Computed values

1. Ba$_{4}$AgTa$_{3}$O$_{12}$ in Im-3m, cubic: r2SCAN with spin–orbit coupling energy separation of the spin-split valence bands 0.00 meV, α (VB spin splitting) 0.00 eV Å, spin-orbit split-off energy of the conduction band 0.30 eV, spin-splitting energy ΔE (CB) 0.00 meV, spin-splitting coefficient α for conduction electrons 0.00 eV Å
2. ordered Hf$_{0.5}$Ti$_{0.5}$Pd$_{2}$ in C2/m, monoclinic: r²SCAN reflectivity for light of wavelength 450 nm 48 %, reflectivity for light of wavelength 550 nm 44 %, reflectivity for light of wavelength 633 nm 45 %, reflectivity for light of wavelength 650 nm 45 %
3. AuGa2Te4 in P-42m: r2SCAN+rVV10 (remark: metallic, and in good metals electrons carry most of the heat) ratio of bulk to shear moduli (K/G) 3.00, longitudinal sound velocity 2.95 km s⁻¹, transverse wave speed c$_{T}$ 1.42 km s⁻¹, average speed of sound 1.59 km s⁻¹, θ$_{Debye}$ 152 K, lower limit of lattice thermal conductivity 0.33 W/mK
4. K$_{2}$Pt(CO$_{3}$)$_{2}$ in C2/m, monoclinic: r²SCAN theoretical minimum direct band gap 1.73 eV, theoretical E$_{g}$ (with SOC) 1.73 eV
5. MgNi2Ge2 in I4/mmm: r²SCAN abs(C$_{Q}$) for Ni 1.70 MHz, position of the highest-frequency peak in the nickel NQR spectrum 0.848 MHz, main component V$_{zz}$ of the EFG tensor at Ge 1.37 ×10²¹ V/m², Ge quadrupolar asymmetry parameter η$_{Q}$ 0.00, abs(C$_{Q}$) for Ge 6.50 MHz, position of the highest-frequency peak in the germanium NQR spectrum 1.08 MHz
6. Fe$_{2}$(SeO$_{3}$)$_{3}$ in P6$_{3}$/m, hexagonal: r2SCAN+U net magnetization 0.00 μB per atom
7. Sr$_{3}$Au$_{5}$ in Cmcm, orthorhombic: r²SCAN theoretical energy band gap 0.00 eV
8. UOsGa$_{5}$ in P4/mmm, tetragonal: r²SCAN minimum osmium–gallium bond distance d$_{min}$ 2.55 Å, d$_{NN}$(Ga–Ga) 2.64 Å, minimum uranium–gallium bond distance d$_{min}$ 2.98 Å